First-principles data

AlN in the amorphous state, one Ne atom, at the minimum-energy site of one simulation cell, centre 1.57 Å from the closest atom of the guest-free glass, closest contact Ne···Al = 2.26 Å by rev-vdW-DF2 on r²SCAN+rVV10 geometries (remark: not checked against measurements; a learned potential made the glass; bonds of the glass change; counted from a lower form of the glass) => solution energy E_sol (gas-phase reference, negative = bound) 1.39 eV
amorphous carbon-doped silicon oxide (SiCOH) with a methyl/Si molar ratio of two thirds (represented by Si27C18O45H54), one Ar atom, at the minimum-energy site of one simulation cell, centre 2.81 Å from the closest atom of the guest-free glass, closest contact Ar···H = 2.90 Å by PBE0-D3(BJ) on r²SCAN+rVV10 geometries (remark: not checked against measurements; the glass is a bond-switching model) => solution energy E_sol (gas-phase reference, negative = bound) -0.17 eV
an extra La atom in hydrogenated amorphous silicon carbide (SiC:H) with 42% H, charge +1, Fermi level at mid-gap, mean over cells' lowest sites by PBEsol on r²SCAN geometries (remark: not checked against measurements; the glass is a bond-switching model) => E_sol (ref. bulk La) 0.50 eV, E_sol (ref. free La atom) -4.25 eV
OSG (SiCOH) with a Si-CH2-Si to Si-O-Si ratio of 1:3 (Si32C16O48H32 cell), one HCl molecule, at the minimum-energy site of one simulation cell, centre 2.99 Å from the closest atom of the guest-free glass, closest contact H···O = 1.77 Å by rev-vdW-DF2 on r²SCAN+rVV10 geometries (remark: not checked against measurements; the glass is a bond-switching model) => solution energy E_sol (gas-phase reference, negative = bound) -0.54 eV
TiTaN2 (I4_1/amd), Cu_N defect, ordered phase of the alloy by optB86b-vdW on r²SCAN geometries (remark: not checked against measurements) => heat of solution of copper (references: bulk Cu, N2) 5.64 eV
an extra Cu atom in amorphous SnO2, charge +2, Fermi level at mid-gap, mean over cells' lowest sites by r²SCAN+rVV10 on r²SCAN geometries (remark: not checked against measurements; a learned potential made the glass) => E_sol (ref. bulk Cu) -2.05 eV, E_sol (ref. free Cu atom) -6.18 eV
Ni (Fm-3m), Cl_i defect, ferromagnetic host, most favorable position, chlorine adjacent to 6 nickel atoms, supplied by HCl giving off H2 by r²SCAN on rescaled RPBE geometries (remark: not checked against measurements; this functional tends to overestimate metals' moments) => heat of solution without zero-point correction 6.03 eV, ZPE-corrected solution energy (ZPE from RPBE) 6.05 eV
amorphous Si4O5N2, one HCl molecule, at one cell's lowest site, centred 3.09 Å from the nearest atom of the undisturbed glass, closest contact H to O 1.89 Å by r²SCAN on r²SCAN+rVV10 geometries (remark: not checked against measurements; a learned potential made the glass; for the intact gas, which may also react with the glass) => solution energy E_sol (gas-phase reference, negative = bound) -0.20 eV